Computed values

monoclinic ZrO2 in P21/c, vacancy of O next to a vacancy of Zr, charge -3, spin 1/2, on the O site with 3 Zr at a mean 2.09 Å, about C1 symmetry, nucleus: O with 4 Zr at 2.12 to 2.28 Å, 4.93 Å from the atom with the most spin by r²SCAN on HSE06 geometries (remark: the sign means little, as η is near 1) => C_Q(¹⁷O) -0.78 MHz